First-principles data

At the r2SCAN, static, by perturbation theory level, MoWV4Sn2Sr2O22 [P1, no. 1] shows a largest static d for like polarisations of 8.50 pm/V and a powder-averaged static d of 5.81 pm/V. According to r2SCAN, static, by perturbation theory, Ti4BeZn3Cs8O16 [P1, no. 1] has a largest static d for like polarisations of 6.12 pm/V and a powder-averaged static d of 4.39 pm/V.